Simulation summary

HSE06 run on SiO2/GaN stack with interfaces on the polar GaN faces, Ga atom (bonded to 2 O at 1.83 to 2.06 Å and 2 N at 1.90 Å; 2.0 Å from the defect's centre; 0.8 Å into the GaN from the interface at the Ga face (0001) of GaN) at an N vacancy (charge +3; 1.3 Å into the GaN from the interface at the Ga face (0001) of GaN) in a stack (remark: one small model of the interface; includes a wider rearrangement of the stack; atoms move off their sites) finished: q_Ga (IAO, ground state) = 1.03 e
HSE06 run on amorphous SiO2 on amorphous InGaZnO4, Ga atom (bonded to 3 O at 1.83 to 1.89 Å and 1 N at 1.91 Å; bonded to the added N; 2.7 Å into the amorphous InGaZnO4 from the interface) at an O vacancy with added N (charge 0; spin moment 1 μB; 1.3 Å into the amorphous InGaZnO4 from the interface) in a stack (remark: one small model of the interface) finished: q_Ga (IAO, ground state) = 1.01 e
HSE06 run on pseudomorphic Al0.25Ga0.75N on GaN(0001), Ga atom (bonded to 3 N at 1.96 to 2.01 Å; 1.9 Å from the defect's centre; 1.6 Å into the Al0.25Ga0.75N from the interface at the Ga face (0001) of GaN) at an N vacancy (charge 0; spin moment 1 μB; 1.0 Å into the Al0.25Ga0.75N from the interface at the Ga face (0001) of GaN) in a stack (remark: one small model of the interface; the alloy is an ordered stand-in) finished: q_Ga (IAO, ground state) = 0.62 e
HSE06 run on Si3N4/Al0.25Ga0.75N stack with interfaces on the polar Al0.25Ga0.75N faces, Ga atom (bonded to 3 N at 1.85 to 1.88 Å; 2.4 Å from the defect's centre; 4.1 Å into the Al0.25Ga0.75N from the interface at the N face (000-1) of Al0.25Ga0.75N) at an N vacancy (charge +3; 3.3 Å into the Al0.25Ga0.75N from the interface at the N face (000-1) of Al0.25Ga0.75N) in a stack (remark: one small model of the interface) finished: q_Ga (IAO, ground state) = 0.89 e
HSE06 run on amorphous Al2O3 on amorphous InGa3Zn2O8, Ga atom (bonded to 4 O at 1.85 to 1.97 Å; 3.0 Å from the defect's centre; 0.1 Å into the amorphous Al2O3 from the interface) at an O vacancy (charge +2; 1.9 Å into the amorphous Al2O3 from the interface) in a stack (remark: one small model of the interface) finished: q_Ga (IAO, ground state) = 1.17 e